MACE-MPA-0 (machine-learned potential) predicts that GePt4Si3Ti4 (P-43m, no. 215) has a Hill shear modulus of 60.82 GPa, a Hill-averaged Young's modulus of 163.4 GPa, a maximum phonon frequency at Γ (simulation cell) of 340.1 cm-1, a mixing energy relative to TiPtGe and TiPtSi in the F-43m structure of -1.297 meV/atom, a νH of 0.343 and a polycrystalline longitudinal sound velocity of 5.319 km/s.
revPBE gives the neutral In self-interstitial (In_{i}) in ordered In0.5Sc0.5N (P3m1, no. 156) (biaxially strained by -1% in the (0001) plane, cell of 36 atoms) a calculated largest energy gap near the Fermi level of 0.679 eV and a calculated energy gap between occupied and unoccupied states of 0.000 eV.